{"formula": "ZrFe4P2", "sg": "P42/mnm", "case": "Cu as a dilute alloying solute", "xc": "r²SCAN", "remark": "it replaces Fe; with a chemical potential of -0.03 eV for the replaced atom", "ΔH_sol (elemental solute reference) [eV]": 0.39}
{"formula": "Sr4As2O", "sg": "I4/mmm", "case": "As on O's site, in the growth that favours it most", "xc": "r2SCAN+rVV10 with HSE06 band edges", "remark": "further charges may be stable", "E_f(q = +1, EF = E_VBM) [eV]": 2.27, "E_f(q = -1, EF = E_VBM) [eV]": 4.58}
{"formula": "Ba2Mn2As2O", "sg": "C2/m", "case": "(111) slab, terminated by Mn over Ba", "xc": "r²SCAN", "directionally averaged tensile surface stress [N/m]": 0.6}
{"formula": "Sr3Ag2", "sg": "R-3", "case": "(01-12) surface, ending in Sr over Ag", "xc": "r²SCAN", "work function [eV]": 2.73}
{"formula": "β-Si3N4", "sg": "P63/m", "case": "Al on Si's site next to Al on Si's site", "xc": "r²SCAN", "(−/2−) defect level above the top of the valence band [eV]": 1.08}
{"formula": "SrBi2Ta2O9 (strontium bismuth tantalum oxide)", "sg": "Cmc21", "case": "(100) slab, terminated by O over Bi", "xc": "r2SCAN+rVV10", "directionally averaged tensile surface stress [N/m]": -0.2}
{"formula": "LuMn4Al8", "sg": "I4/mmm", "case": "neutral Mn monovacancy, Mn-rich", "xc": "r²SCAN", "unrelaxed formation energy E_f [eV]": 1.95, "change in total magnetic moment [μ_B]": 3.3}
{"formula": "HfZrO4", "sg": "Pc", "case": "Mg on Hf's site next to Mg on Hf's site, an ordered alloy", "xc": "r²SCAN", "remark": "the host may rearrange around Mg_Hf–Mg_Hf(0)", "metastable acceptor ionization energy (0/−) [eV]": 0.63}
{"formula": "Cr2.25Ta0.75B4", "sg": "Immm", "case": "random solid solution", "xc": "r²SCAN", "average sphere-integrated spin moment magnitude per Cr atom [μ_B]": 1.54}
{"formula": "chalcopyrite BeSiN2", "sg": "I-42d", "case": "self-trapped electron", "xc": "r²SCAN", "remark": "no self-trapped carrier was found", "polaron self-trapping energy [eV]": 0.00}
{"formula": "Bi3RhO7", "sg": "C2221", "case": "(110) slab, terminated by half a layer of O over 3 O", "xc": "r²SCAN", "work function [eV]": 5.51}
{"formula": "baryte (barium sulphate)", "case": "Na replacing Ba, at the chemical potential limit most favorable to the defect", "xc": "r2SCAN with HSE06 band edges", "remark": "further charges may be stable", "E_f(q = 0, EF = E_VBM) [eV]": 1.24, "E_f(q = -1, EF = E_VBM) [eV]": 2.93}